Relaxed structures from a DFT study of N on O's site next to S on O's site in SiO2 (P3221)

They can include metastable forms, forms that only their symmetry keeps from distorting, and reference structures, such as a clean host or a free molecule. Many lattices were held, and may come from another functional. Learned potentials proposed many of the starting structures, and made any amorphous part.

A supercell with the defect (1 N, 94 O, 1 S and 48 Si atoms, net moment 1 μB), relaxed in HSE06:
144
Lattice="-12.2981 4.2602 0 -2.4596 -12.7805 0 7.3788 4.2602 10.8321" pbc="T T T"
Si -13.44 -6.261 0.009
Si -8.552 -6.285 0.012
Si -11.033 -2.049 0.032
Si -1.144 -2.005 0.009
O -4.574 -10.244 0.627
O -2.191 -6.048 0.599
O -9.55 -1.857 0.636
O -4.625 -1.791 0.623
O -6.951 2.564 0.565
O -11.994 -5.994 0.664
O -7.098 -6.029 0.652
O -11.995 2.528 0.661
O -4.638 -6.768 1.149
O -7.074 -2.58 1.121
O -2.144 -11.024 1.172
O -9.552 -6.769 1.183
O -12.058 -2.486 1.206
O -2.158 -2.493 1.16
O -4.55 1.778 1.176
O -9.441 2.132 1.161
Si -3.606 -10.782 1.801
Si -11.001 -6.496 1.83
Si -6.082 -6.514 1.807
Si -1.243 -6.545 1.805
Si -8.511 -2.306 1.786
Si -3.619 -2.256 1.796
Si -6.021 2.035 1.777
Si -10.916 2.158 1.79
O -1.734 -7.949 2.421
O -4.119 -3.638 2.449
S -11.079 0.183 2.438
O -1.7 0.615 2.407
O -6.585 0.658 2.386
O -11.548 -7.858 2.488
O -6.586 -7.891 2.466
O -9.023 -3.657 2.486
O -8.383 -1.154 2.905
O -3.571 -1.12 2.942
O -3.555 -9.706 3.003
O -1.337 -5.455 3.006
O -10.918 -5.382 2.99
O -5.995 -5.391 2.961
O 1.294 -1.045 2.996
O -5.993 3.136 2.956
Si -7.527 -8.506 3.62
Si -2.635 -8.541 3.622
Si -9.977 -4.251 3.639
Si -5.049 -4.261 3.609
Si -7.495 0.017 3.554
Si -2.635 0.023 3.582
Si -0.402 -4.355 3.731
Si -10.012 4.306 3.655
O -1.259 -3.057 4.146
O -8.436 1.146 4.209
O -3.559 1.172 4.227
O -8.46 -7.361 4.261
O -3.574 -7.401 4.261
O -10.918 -3.105 4.263
O -5.978 -3.117 4.254
O 1.361 1.168 4.332
O -6.57 -0.597 4.72
O -1.685 -9.114 4.794
O -9.052 -4.869 4.806
O -4.116 -4.893 4.764
O -1.701 -0.574 4.757
O -9.069 3.629 4.77
O -4.149 3.654 4.79
N 0.548 -4.852 5.028
Si -8.529 -6.254 5.433
Si -3.613 -6.275 5.417
Si -6.06 -1.969 5.383
Si -1.201 -1.978 5.362
Si -8.547 2.238 5.391
Si -3.633 2.263 5.413
Si 1.268 -6.313 5.487
Si 1.284 2.3 5.475
O 0.272 -1.801 5.977
O -4.608 -1.671 6.008
O -2.145 -6.057 6.055
O -7.078 -6.019 6.088
O -9.552 -1.808 6.079
O -7.107 2.487 6.062
O -2.185 2.5 6.076
O 2.744 2.541 6.106
O -7.06 -2.467 6.548
O -2.174 -2.478 6.547
O 2.728 -2.544 6.522
O 0.293 -6.902 6.64
O -4.613 -6.75 6.59
O -4.643 1.749 6.561
O 0.272 1.817 6.635
O -7.084 6.021 6.577
Si -1.166 -6.562 7.241
Si -6.066 -6.52 7.241
Si -8.513 -2.28 7.214
Si 1.271 -2.278 7.154
Si -3.635 -2.221 7.168
Si -6.093 1.998 7.215
Si 3.768 2.012 7.234
Si -1.198 2.025 7.259
O -4.227 -3.604 7.73
O -1.739 -7.908 7.902
O -9 -3.669 7.867
O 0.759 -3.618 7.874
O -6.602 0.621 7.872
O -1.717 0.645 7.904
O 3.259 0.619 7.852
O -4.12 4.877 7.88
O 1.35 -1.117 8.276
O -5.982 -5.413 8.415
O -1.076 -5.415 8.372
O 3.847 -5.429 8.379
O -3.557 -1.159 8.376
O -6.012 3.129 8.363
O -1.163 3.144 8.423
O 3.858 3.117 8.404
Si 2.346 -8.523 9.028
Si -0.153 -4.268 9.026
Si -5.039 -4.23 8.969
Si -7.531 -0.019 9.023
Si -2.641 -0.019 9.049
Si 2.29 -0.016 8.972
Si -5.057 4.24 9.029
Si -0.197 4.255 9.072
O 1.37 1.132 9.622
O 1.422 -7.373 9.671
O -1.103 -3.155 9.697
O 3.8 -3.161 9.657
O -5.963 -3.133 9.695
O -3.616 1.064 9.729
O -5.971 5.382 9.7
O -1.096 5.405 9.753
O -3.949 -4.788 10.018
O 3.195 -0.664 10.14
O 0.804 -4.883 10.17
O -1.691 -0.652 10.187
O -6.593 -0.633 10.183
O -4.125 3.581 10.165
O 0.755 3.609 10.201
O 5.731 3.634 10.189
Si 1.349 -6.247 10.823
Si 3.727 -2.028 10.8
Si 1.301 2.222 10.807
Si -1.045 6.65 10.777
